First-principles data

r2SCAN gives La2Ga5Al (space group Amm2) an optical absorption per unit volume of a small spherical particle in water between 400 and 700 nm of 14 μm²/μm³ and an optical absorption per unit volume of a small spherical particle in water between 700 and 1350 nm of 3.1 μm²/μm³.